Calculated properties

We ran rev-vdW-DF2 on N transfer to the surface (HCN* → CH* + N*) on the Si-terminated NbSi2(10-12) slab with a preadsorbed Cl layer of 3.9 atoms nm⁻² (1.53 nm² surface supercell) (remark: the barrier may be far too high, as the path may not begin at the reactant's lowest pose) and found that its C-N distance in the transition state (breaking bond) is 1.79 Å, its magnitude of the transition state's imaginary frequency (rigid slab) is 503 cm-1, its net Bader charge on the adsorbate in the transition state is -2.48 e and its zero-point correction to the forward barrier is -0.09 eV.

When an O atom (of a hydroxyl; neighbours Ga at 1.92 Å (which has 5 O), Zn at 2.00 Å (4 O), In at 2.35 Å (6 O); H at 1.008 Å; 1.01 Å from the defect) at interstitial H (charge +1; as a hydroxyl; nearest metals Zn at 2.4 Å, Ga at 2.4 Å, Zn at 2.6 Å, In at 2.7 Å and Ga at 2.8 Å) in amorphous multicomponent oxide with In, Ga and Zn cations in a mole ratio of 1:1:4 is calculated with r2SCAN with a full core hole (remark: such values missed their lab check; a learned potential made the glass; includes a lasting rearrangement of the glass), the shift of the onset of the O K-edge absorption (relative to the same atom without the defect) is 1.93 eV and the shift of the centroid of the O K-edge absorption (relative to the same atom without the defect) is 0.88 eV.

We ran binary-encounter-Bethe (BEB) theory on G0W0 levels//ωB97X-D3(BJ) on gaseous PbS2 (name: lead disulfide) (remark: not checked against measurements; too low, as an outer core shell is left out) and found that its electron-impact ionization rate coefficient (Maxwellian electrons, kT = 2 eV) is 7e-16 m³/s, its electron-impact ionization rate coefficient (Maxwellian electrons, kT = 3 eV) is 4.9e-15 m³/s, its electron-impact ionization rate coefficient (Maxwellian electrons, kT = 5 eV) is 2.7e-14 m³/s and its electron-impact ionization rate coefficient (Maxwellian electrons, kT = 10 eV) is 1.1e-13 m³/s.

When the reaction Al-O + H2 → Al-H + H-O of one molecule with one Al-O bond in Al2SiO5 in the amorphous state (breaking one 1.7 Å bond picked so that both TS and product lie low in energy, where the target Al has 4 bonds to O and the outgoing O has 2 to Al meeting at 126°) is calculated with PBE0-D3(BJ) on r2SCAN+rVV10 geometries (remark: barely checked against measurements; a learned potential made the glass; other bonds change too; probably about 0.2 eV too low, to judge by coupled cluster on molecules; the search is unsure in glasses with a metal; the attacked bond doesn't fully break), the transition-state energy (relative to the free gas and the empty glass) is 0.70 eV and the activation barrier (from the molecule's lowest state beside the bond) is 0.76 eV.

When the dissociation of adsorbed CH3CH(CH)O into adsorbed CH3CHCH and O on Si/Ti-terminated C54 TiSi2(131) (a < b < c setting) is calculated with rev-vdW-DF2, the C-O distance in the transition state (breaking bond) is 2.07 Å, the magnitude of the transition state's imaginary frequency (rigid slab) is 259 cm-1, the net Bader charge on the adsorbate in the transition state is -1.67 e and the zero-point correction to the forward barrier is -0.05 eV.

When one impact of a neutral 25 eV F atom on bare Ru(0001) (incident along the normal, on a line that passes 0.77 Å from Ru at the top and 1.30 Å from Ru 2.0 Å below the top, slab at 0 K, depths below the host's highest atom, negative above it) is calculated with r2SCAN molecular dynamics (remark: one trajectory, not a mean), the distance from the projectile to its nearest atom (at 0.5 fs) is 2.96 Å, the distance from the projectile to its nearest atom (at 4.3 fs) is 2.36 Å, the distance from the projectile to its nearest atom (at 8 fs) is 1.77 Å, the distance from the projectile to its nearest atom (at 12.9 fs) is 1.27 Å, the distance from the projectile to its nearest atom (at 18.4 fs) is 1.75 Å and the distance from the projectile to its nearest atom (at 23.4 fs) is 1.61 Å.

When a Zr atom (bonded to 7 O at 2.00 to 2.57 Å; 4.2 Å from the defect's centre; 2.9 Å into the amorphous ZrO2 from the interface) at interstitial H (charge -1; 3.1 Å into the amorphous ZrO2 from the interface) in a stack of amorphous ZrO2 on amorphous SiO2 is calculated with r2SCAN ΔSCF on HSE06 geometries (remark: atoms' shifts narrowly missed their lab check; one small model of the interface), the core-level Zr 3d binding-energy shift (relative to the mean line inside the amorphous ZrO2 without the defect) is -0.32 eV.

We ran LAK with a full core hole on r2SCAN geometries on an O atom (neighbours Zn at 1.95 Å (which has 4 O), Zn at 1.99 Å (4 O), In at 2.14 Å (5 O), In at 2.52 Å (6 O); 3.9 Å from the defect) at an O vacancy (charge +2; the missing O was bonded to 4 In; nearest metals In at 2.3 Å, In at 2.4 Å, In at 2.5 Å, In at 2.8 Å and Zn at 3.4 Å) in amorphous InZnO_x (In/Zn = 2/1) (1 eV line broadening, absolute energy scale set by the measured peak of ZnO) (remark: such values missed their lab check; a learned potential made the glass) and found that its onset of the O K-edge absorption (where the cross-section reaches 0.25 Mb) is 531.30 eV, its centroid of the O K-edge absorption (over 528 to 548 eV) is 538.34 eV, its peak energy of the O K-edge absorption (1st of 4 peaks) is 533.0 eV, its peak energy of the O K-edge absorption (2nd of 4 peaks) is 536.6 eV, its peak energy of the O K-edge absorption (3rd of 4 peaks) is 538.1 eV and its peak energy of the O K-edge absorption (4th of 4 peaks) is 543.4 eV.

We ran r2SCAN on r2SCAN+rVV10 geometries on a surface Hf atom (bonded to 6 O, and to Cl of the adsorbate; 1.4 Å below the adsorbate-free surface's top heavy atom; one of 4 alike) beside reacted WCl6 (split into Cl5W (on Hf and O) and Cl (on Hf)) on bare monoclinic HfO2(-111) (coverage 0.76 per nm²) (remark: other products may be lower) and found that its Bader charge of Hf (ground state) is 2.62 e, its Bader charge of Hf (with the core hole, counting its charge) is 2.74 e and its range of the initial-state Hf 4f7/2 shifts over the like atoms (highest less lowest) is 0.25 eV.

We ran r2SCAN+rVV10 on the band of the O-H stretch of hydrogen-bonded OH bonded to Al and In (one mode per cell) at the reacting site after the step O-AlCl2* + H2O → O-AlCl(OH)* + HCl (earlier: AlCl3 monomer binds at O-H and loses Cl as HCl) on a-InGaZnO4 surface at a coverage of 6.9 OH/nm² (1.2 nm² supercell) (remark: such values missed their lab check in r2SCAN+rVV10; one small patch, and a learned potential made the glass; noisy force constants; the product may have lower forms; rough for a hydrogen-bonded group) and found that its anharmonic wavenumber (Morse estimate) is 3052 cm-1.

When the Sn(Si)–V(Si) center in low quartz (SiO2) (spin-polarized, total moment 0 μB at charge state -2 and 1 μB at charge state -3) is calculated with DFT-r2SCAN (remark: the same atoms are lower as another defect; a lower electronic state was found; it has rearranged away from the named sites; one charge is never the lowest (negative U); an unsure charge correction; other motions may carry the capture; one vibration describes it poorly; from an extrapolated curve; such barriers missed their lab check, and real ones can be far lower), the Marcus capture barrier (hole capture at charge -3) is 0.34 eV.

When Ni(Ti) in rutile TiO2 [P4_2/mnm] (spin-polarized, total moment 1 μB at charge state +1 and 0 μB at charge state 0) is calculated with DFT-HSE06 (remark: one charge is never the lowest (negative U); the spin is unsure; the same atoms are lower as another defect; depends on the cell's size; the host also self-traps holes; such energies were too low in their lab check), the vertical photoionization energy (hole release from charge +1) is 1.46 eV.

We ran DFT-r2SCAN on an O atom (bonded to 3 Ga; 3.83 Å from the defect) at interstitial H (charge -1; as a hydroxyl; nearest metals Zn at 2.4 Å, Ga at 2.5 Å, In at 2.6 Å, Zn at 2.7 Å and Zn at 2.7 Å) in amorphous multicomponent oxide with In, Ga and Zn cations in a mole ratio of 1:4:1 (remark: not checked against measurements; a learned potential made the glass; it may ionize in a larger cell; metals trap two of the electrons, and in HSE06 such forms are almost never as stable as charge +1; without the cell's charged background, about 0.2 eV higher per unit of positive charge; with the core hole its sign may differ) and found that its initial-state O 1s binding-energy shift (relative to its element's mean in the defect-free film) is 0.28 eV and its initial-state O 1s binding-energy shift (relative to the same atom without the defect) is 0.31 eV.

We ran DFT-PBEsol on diffusion of the pair of substitutional W and a vacancy on Ta sites along the (11-21) twin boundary in WC-type TaN (remark: not checked against measurements; not relaxed in its magnetic state) and found that its segregation energy from the same defect in bulk TaN (negative if bound) is -1.09 eV.

When the 17 O atoms (those within 4 Å of the defect) at an O vacancy holding two H (charge 0; as two H on metals; the missing O was bonded to 1 In, 1 Ga and 1 Zn; nearest metals Zn at 1.8 Å, Ga at 2.1 Å, In at 2.6 Å, Ga at 3.1 Å and Ga at 3.2 Å) in amorphous multicomponent oxide with In, Ga and Zn cations in a mole ratio of 1:2:1 is calculated with DFT-r2SCAN (remark: not checked against measurements; a learned potential made the glass), the mean initial-state O 1s binding-energy shift (relative to the same atoms without the defect) is -0.04 eV.

When a Si atom (in C3H9OSi; bonded to O and 3 C) of reacted SiMe3(OH) (split into C3H9OSi (on Zr) and H (on O)) on clean (-111)-oriented monoclinic ZrO2 surface (surface coverage 0.75 nm⁻²) is calculated with r2SCAN ΔSCF on r2SCAN+rVV10 geometries (remark: not checked against measurements; other products may be lower), the core-level Si 2p3/2 binding-energy shift (relative to Si bonded to O and 3 C in gaseous SiMe3(OH)) is -1.06 eV, the initial-state part of the Si 2p3/2 shift (relative to Si bonded to O and 3 C in gaseous SiMe3(OH)) is 0.18 eV and the final-state (screening) part of the Si 2p3/2 shift (relative to Si bonded to O and 3 C in gaseous SiMe3(OH)) is -1.24 eV.

We ran optB88-vdW//rev-vdW-DF2 on the H-elimination step cyclo[C(O)CH2CH2CCHCH2CH2CH]* → cyclo[C(O)CCH2CH2CHCCH2CH2]* + H* on an Pt(111) slab (remark: the same calculation in rev-vdW-DF2 missed its lab check) and found that its activation barrier from the adsorbed reactant is 0.64 eV.

When the gas-phase ligand exchange Ir(acac)3 + BH3 → IrH(acac)2 + BH2OC(CH3)(CHC(CH3)(O)) (acac: acetylacetonate) is calculated with PW6B95-D3(BJ)//ωB97X-D3(BJ) (remark: not checked against measurements), the reaction enthalpy at 298 K is -111.8 kJ/mol.

We ran HSE06 on r2SCAN geometries on an O atom (neighbours Ga at 1.90 Å (which has 4 O), Ga at 1.97 Å (3 O), In at 2.13 Å (5 O), In at 2.24 Å (4 O); 3.14 Å from the defect) at an O vacancy holding one H (charge -1; as H on metal; the missing O was bonded to 1 In and 2 Ga; nearest metals Ga at 2.0 Å, Ga at 2.2 Å, In at 2.3 Å, In at 2.8 Å and In at 3.5 Å) in amorphous InGaO_x (In/Ga = 1/1) (remark: such values missed their lab check; a learned potential made the glass; metals trap two of the electrons, and in HSE06 such forms are almost never as stable as charge +1; includes a lasting rearrangement of the glass) and found that its quadrupole coupling C_Q of ¹⁷O is 2.32 MHz and its field-gradient asymmetry η is 0.42.

When Mn diffusion by exchange with a vacancy in Al3Ti [I4/mmm] (from substitutional Mn on the Al sublattice plus an Al vacancy, the most stable pair having Mn on an Ti site) is calculated with RPBE on r2SCAN geometries, the magnetic moment of Mn (in the lowest state) is 2.73 μB.

We ran ωB97X-D3(BJ) on the reactant complex of the gas-phase oxidative addition RhCl(PF3) + SiHCl3 → RhH(SiCl3)Cl(PF3) (triplet) and found that its Si-H distance (bond that the reaction breaks) is 1.46 Å, its Si-H Mayer bond order (bond that the reaction breaks) is 0.96, its Rh-Si distance (bond that the reaction forms) is 3.17 Å, its Rh-Si Mayer bond order (bond that the reaction forms) is 0.04, its Rh-H distance (bond that the reaction forms) is 3.72 Å and its Rh-H Mayer bond order (bond that the reaction forms) is 0.00.

We ran DFT-r2SCAN on Cr interstitial migration in Ti [P6_3/mmc] and found that its magnetic moment of Cr (at the transition state) is 0 μB, its relaxation volume (at the transition state) is 13.6 Å³ and its shortest Cr-Ti distance (at the transition state) is 2.23 Å.

When an isolated silver adatom on the (111) surface of gold subjected to 1.5% tensile biaxial strain is calculated with RPBE (remark: the same calculation in r2SCAN+rVV10 missed its lab check on metal adatoms), the adsorption energy from the free atom (negative if bound) is -1.691 eV.

When the Al(Si)–O(N) center in sinoite (Si2N2O) (charge -1, spin 1/2, about C1 symmetry, nucleus: Al with 2 O at 1.71 to 1.74 Å and 2 N at 1.83 to 1.84 Å, part of the defect, 3.65 Å from the atom with the most spin) is calculated with r2SCAN on HSE06 geometries (remark: this charge is never the stable one; the sign means little, as η is near 1), the quadrupole coupling eQVzz/h of ²⁷Al is -2.84 MHz.